Computed values

We ran PBE on V_Si^{0} (site 2 of 2) in tetragonal HfZrSi2O8 (I-4m2, no. 119) (36-atom cell) and found that its mean outward shift of the defect site's first shell of neighbours is 0.075 Å and its largest shift of a host atom is 0.108 Å. We ran r2SCAN on a neutral Zr-on-Nb antisite in ZrNbCN (R3m) (28-atom cell) and found that its mean outward shift of the defect site's first shell of neighbours is 0.024 Å and its largest shift of a host atom is 0.038 Å. When V_As^{0} in tetragonal ordered AlP0.5As0.5 (P-4m2, no. 115) (32-atom cell) is calculated with PBEsol, the mean outward shift of the defect site's first shell of neighbours is -0.286 Å and the largest shift of a host atom is 0.388 Å. When Ge_C^{0} in trigonal Ge5Si2C (P3m1, no. 156) (under -0.5% of biaxial strain in the (0001) plane (on the ordered crystal's own axes), 32-atom cell) is calculated with LDA, the mean outward shift of the defect site's first shell of neighbours is 0.338 Å and the largest shift of a host atom is 0.338 Å. When a neutral As-on-P antisite in Ga2PAs (P3m1) (36-atom cell) is calculated with PBE, the mean outward shift of the defect site's first shell of neighbours is 0.066 Å and the largest shift of a host atom is 0.076 Å. We ran PBEsol on Ga_Al^{0} in cubic ordered Ga0.75Al0.25N (P-43m, no. 215) (32-atom cell) and found that its mean outward shift of the defect site's first shell of neighbours is 0.047 Å and its largest shift of a host atom is 0.047 Å. When a neutral Al vacancy in In2AlAs2Sb (Imm2) (30-atom cell) is calculated with PBE, the mean outward shift of the defect site's first shell of neighbours is -0.245 Å and the largest shift of a host atom is 0.427 Å. We ran PBEsol on V_Fe^{0} (site 1 of 2) in rhombohedral PbFe2TiO6 (R3, no. 146) (40-atom cell) and found that its mean outward shift of the defect site's first shell of neighbours is 0.259 Å and its largest shift of a host atom is 0.481 Å. We ran r2SCAN on a neutral As vacancy (next to 4 Ga) in InGa3As4 (Amm2) (32-atom cell) and found that its mean outward shift of the defect site's first shell of neighbours is 0.004 Å and its largest shift of a host atom is 0.491 Å. We ran PBE on Ge_Si^{0} (6-fold site) in rhombohedral ordered Ge1.5Si1.5N4 (R-3m, no. 166) (28-atom cell) and found that its mean outward shift of the defect site's first shell of neighbours is 0.064 Å and its largest shift of a host atom is 0.068 Å. We ran PBEsol on Mn_Cr^{0} in orthorhombic CrMnB2 (Amm2, no. 38) (24-atom cell) and found that its mean outward shift of the defect site's first shell of neighbours is -0.009 Å and its largest shift of a host atom is 0.022 Å. We ran PBEsol on V_Sb^{0} in schafarzikite-type NiSb2O4 (28-atom cell) (remark: not the ground state) and found that its mean outward shift of the defect site's first shell of neighbours is 0.100 Å and its largest shift of a host atom is 0.648 Å.